formula & symmetry & case & method & result \\
\hline
intermetallic MnAu$_5$In & P4/mmm & neutral V$_{\mathrm{In}}$, supercell of 28 atoms & PBEsol+DMFT & largest persistent d-electron local moment in the paramagnet 3.975 μ_B; maximum equal-time d-shell moment 4.045 μ_B \\
nickel trifluoride (NiF$_3$) & R-3 & (11-20) surface, d$_{slab}$ = 4.8 Å & hybrid DFT (HSE06) & E$_{vac}$ − E$_{VBM}$ 10.8 eV \\
gadolinium yttrium scandium oxide GdY$_3$Sc$_4$O$_{12}$ & Pm & - & DFT (PBEsol) & average volume per atom 12 Å3/atom \\
plutonium dodecaboride (PuB$_{12}$) & Fm-3m & (001) surface, d$_{slab}$ = 3.7 Å & hybrid DFT (HSE06) & D(E) averaged from about 0.2 eV below to about 0.2 eV above E$_F$ 0.229 states/eV per atom; spin polarization around the Fermi energy 11.86 %; largest atomic spin magnetic moment 4.652 μ_B \\